Calculated properties

GeSi15 (P1) by HSE06 hybrid DFT → calculated band gap with spin-orbit coupling 1.11 eV
BiCoPaO5 (C2/c) by r2SCAN+U → electrons per atom (filled shells, Pa 6d) 1.6, band centre from the valence band top (filled shells, Pa 6d) -3.77 eV, electrons per atom (filled shells, Pa 5f) 1.5, band centre from the valence band top (filled shells, Pa 5f) -2.23 eV, electrons per atom (filled shells, O 2p) 4.8, band centre from the valence band top (filled shells, O 2p) -2.79 eV
Pu3CSb (Pm-3m, No. 221) by r2SCAN meta-GGA → site moments (Pu) 4.62 μB, site moments (C) -0.45 μB, site moments (Sb) -0.17 μB
Na2TcF7 (C2/c) by r2SCAN meta-GGA → mean spins with what they induce (Tc) 2 μB
MgIn4S7 (P-3m1, No. 164) by r2SCAN+rVV10 → mean electron effective mass 0.45 m_e
KBiHgSe3 (P21/m) by r2SCAN+rVV10 → mean Bader charge (K) 0.82 e, mean Bader charge (Bi) 1.16 e, mean Bader charge (Hg) 0.32 e, mean Bader charge (Se) -0.77 e
Ba2EuAlO5 (P2_1, No. 4) by HSE06 hybrid DFT → calculated band gap 3.57 eV
MgH2Se2O8 (P21/c) by r2SCAN meta-GGA → formation energy -1.14 eV/atom
Ti5TaRh4 (P4/mmm, No. 123) by r2SCAN meta-GGA → colour CIELAB (L*) 74, colour CIELAB (a*) 3, colour CIELAB (b*) 0.00, colour CIELAB (C*) 3
β-NaFeO2-type LiInS2 by r2SCAN meta-GGA → shear modulus 17.7 GPa, Young's modulus 46.2 GPa, Poisson ratio 0.31, density 3.37 g/cm³, hydrostatic bulk modulus 39.6 GPa, universal anisotropy index 0.15; vs experimental value: density = 3.52 g/cm³ (single crystal, as-grown, yellowish)
Cs2NpO2S2 (C2/m) by r2SCAN+rVV10 → largest spin moment within a sphere 0.93 μB
NbMn2 (Fd-3m) by r2SCAN meta-GGA → states at the Fermi level 1.12 per eV per atom
CsNiPaSe3 (P2_1/m, No. 11) by r2SCAN+rVV10 → nearest neighbours (Ni–Se) 2.38 Å, nearest neighbours (Pa–Se) 2.70 Å, nearest neighbours (Cs–Se) 3.52 Å
MnGe2Br6 (C2/m, No. 12) by HSE06 hybrid DFT → calculated band gap 3.19 eV
KTl3F6 (P21/c) by r2SCAN shifted to the HSE06 gap → onset of direct absorption at 1 per μm 4.42 eV, calculated onset above band gap 0.12 eV, onset of direct absorption at 10 per μm 4.57 eV, direct absorption at 589 nm 0.00 per μm, efficiency of an ideal solar cell 0.5 μm thick by direct absorption 0.0 %
WCoPt (Imm2, No. 44) by r2SCAN meta-GGA → mean Bader charge (W) 0.88 e, mean Bader charge (Co) 0.01 e, mean Bader charge (Pt) -0.90 e
IrPd2Pt6 (C2/m, No. 12) by r2SCAN meta-GGA → mean field temperature 79 K, Curie Weiss temperature 71 K
Ba2Ni9B6 (R-3c, No. 167) by r2SCAN meta-GGA → mean interband ε2 from 800 to 2500 nm 27
C18H16N2 (P-1, No. 2) by r2SCAN+rVV10 → mean Bader basin volume (C) 9.9 Å³, mean Bader basin volume (H) 6.5 Å³, mean Bader basin volume (N) 15.6 Å³
LaCu3Ni4O12 (Im-3) by r2SCAN+U → site moments (Ni) 1.18 μB, site moments (O) -0.08 μB
HfPt5Zn2 (I4/mmm) by r2SCAN meta-GGA → permittivity at 633 nm (ε1) 13, permittivity at 633 nm (ε2) 21
Sr2YIrO6 (Fm-3m, No. 225) by r2SCAN meta-GGA → electrons per atom (filled shells, Y 4d) 1.4, band centre from the Fermi level (filled shells, Y 4d) -4.17 eV, electrons per atom (filled shells, Ir 5d) 6.3, band centre from the Fermi level (filled shells, Ir 5d) -4.82 eV, electrons per atom (filled shells, O 2p) 5.0, band centre from the Fermi level (filled shells, O 2p) -3.74 eV
C16H12N2S2 (P2_1/m, No. 11) by r2SCAN+rVV10 → bulk over shear modulus 2.10, longitudinal sound speed 3.94 km/s, transverse sound speed 2.13 km/s, mean sound speed 2.37 km/s, Debye temperature 332 K, minimum lattice thermal conductivity 1.0 W/(m K)
Sc8SnS4 (I4/m, No. 87) by r2SCAN meta-GGA → reflectance (450 nm) 38 %, reflectance (550 nm) 44 %, reflectance (633 nm) 46 %, reflectance (650 nm) 47 %
ScCo2P2 (I4/mmm, No. 139) by r2SCAN meta-GGA → log moment slope with log volume 1.83, hydrostatic bulk modulus 176 GPa
Ag3Au4Zn4 (P-1, No. 2) by r2SCAN meta-GGA → mean Bader charge (Ag) 0.06 e, mean Bader charge (Au) -0.55 e, mean Bader charge (Zn) 0.51 e
TaV5Rh2 (P-4m2, No. 115) by r2SCAN meta-GGA → shear modulus 113 GPa, Young's modulus 291 GPa, Poisson ratio 0.29, density 9.50 g/cm³, hydrostatic bulk modulus 232 GPa, universal anisotropy index 0.35
BaCuF6 (P-1, No. 2) by r2SCAN meta-GGA → elastic constant (C44) 33.2 GPa, elastic constant (C55) 24.5 GPa, elastic constant (C66) 23.3 GPa, elastic constant (C14) 12.4 GPa, elastic constant (C15) -1.8 GPa, elastic constant (C16) -3.4 GPa
GeSbTe (Pnna, No. 52) by r2SCAN+rVV10 → nearest neighbours (Ge–Te) 2.58 Å, nearest neighbours (Ge–Sb) 2.66 Å
Cu6GaO8Br (Fm-3m, No. 225) by r2SCAN meta-GGA → mean Bader basin volume (Cu) 9.9 Å³, mean Bader basin volume (Ga) 7.7 Å³, mean Bader basin volume (Br) 29.4 Å³, mean Bader basin volume (O) 10.6 Å³
La3Rh9Sn3Si2 (P-62m) by r2SCAN meta-GGA → electrons per atom (filled shells, La 5d) 2.2, band centre from the Fermi level (filled shells, La 5d) -3.16 eV, electrons per atom (filled shells, La 4f) 0.2, band centre from the Fermi level (filled shells, La 4f) -2.34 eV, electrons per atom (filled shells, Rh 4d) 8.4, band centre from the Fermi level (filled shells, Rh 4d) -2.74 eV
Ca3Mn2WO9 (P2_1/c, No. 14) by r2SCAN+U → other spins edge below the valence band top 1.65 eV, other spins edge above the conduction band bottom 1.68 eV